Simulation summary

Task: estimate the r2SCAN result for a neutral missing nitrogen atom in Zr3N4 (Cmcm).
Answer: total magnetic moment change ΔM upon vacancy formation 0.53 μ_B

Task: estimate the r2SCAN+rVV10 result for a neutral missing selenium atom in spinel Lu2CdSe4.
Answer: total magnetic moment change ΔM upon vacancy formation 0.00 μ_B

Task: estimate the r2SCAN result for a neutral O vacancy in Cd2SnO4 (Pbam).
Answer: total magnetic moment change ΔM upon vacancy formation 0.00 μ_B

Q: What does r2SCAN+rVV10 give for a neutral missing antimony atom in MgSb4Se7 (P-3m1)?
A: The total magnetic moment change ΔM upon vacancy formation is 0.00 μ_B.

Task: estimate the r2SCAN result for a neutral missing palladium atom in LiLaPd2 (Pmmn).
Answer: total magnetic moment change ΔM upon vacancy formation 0.00 μ_B

Q: What does r2SCAN give for a neutral missing nitrogen atom in Ti3CN2 (Immm)?
A: The total magnetic moment change ΔM upon vacancy formation is 0.00 μ_B.

Q: What does r2SCAN give for a neutral missing sulfur atom in BiAsS3 (Pna2_1)?
A: The total magnetic moment change ΔM upon vacancy formation is 0.00 μ_B.

Task: estimate the r2SCAN+rVV10 result for a neutral missing lead atom in Na2Pb2S3 (C2/m).
Answer: total magnetic moment change ΔM upon vacancy formation 0.00 μ_B

Task: estimate the r2SCAN result for a neutral missing oxygen atom in CaPbTi2O6 (Amm2).
Answer: total magnetic moment change ΔM upon vacancy formation 0.00 μ_B

Task: estimate the r2SCAN+rVV10 result for a neutral missing niobium atom in Nb6InBi (Pm-3).
Answer: total magnetic moment change ΔM upon vacancy formation 0.00 μ_B

Q: What does r2SCAN give for a neutral missing tin atom in Ca3RhSn3 (C2/m)?
A: The total magnetic moment change ΔM upon vacancy formation is 0.00 μ_B.

Q: What does r2SCAN+rVV10 give for a neutral missing thallium atom in Tl3AgTe2 (P2_1/c)?
A: The total magnetic moment change ΔM upon vacancy formation is 0.00 μ_B.